Calculated properties

Compound; Space group; Case; experimental value; Functional; Mean electron mass [m_e]
hexagonal zinc telluride; #186; (112̄0) biaxial strain, ε = -3%; unstrained ZnTe (F-43m): electron mass 0.12 m_e (average weighted mass); AM05; 0.19
Ta₄Rh₅P₅; #82; P = 4 GPa; -; r2SCAN meta-GGA; 0.52
AlPS2Se2; P1; -; -; r²SCAN+D3(BJ); 0.69
ordered InP₀.₂₅As₀.₅Sb₀.₂₅; #82; -; -; mTASK; 0.04
CdH₂; #60; -; -; r2SCAN meta-GGA; 0.27
ZnHF; Pmn21; on the lattice of MgHF; -; vdW-DF-C09; 0.32
C₆H₁₄N₈NiO₂; #14; P = 8 GPa; -; SCAN; 3.62
ordered Al₀.₈In₀.₂P₀.₄Sb₀.₆; #44; -; -; vdW-DF2; 0.05
ordered Hg₀.₂₅Cd₀.₇₅S; #160; in the unit cell of HgZn₃S₄; -; AM05; 0.12
silver indium selenide; #84; -1% [100] uniaxial strain; -; vdW-DF2; 0.39
C₁₄H₈S₂; #14; -; -; HSE06+D3(BJ); 2.03
AlHfTaO₆; #102; -; -; mBJ; 1.51
Lu₃Cu₃SeS₅; #157; -; -; DFT (PBEsol); 0.64
C₆H₁₂Se₂; #2; -; -; HSE06+D3; 2.54
Ba₂LaSbO₆; #148; (0001) biaxial strain, ε = -1.5%; -; DFT (PBEsol); 0.62
Mg₂AsBiO₆; #146; in the unit cell of Mg₂ScBiO₆; -; HSEsol; 0.71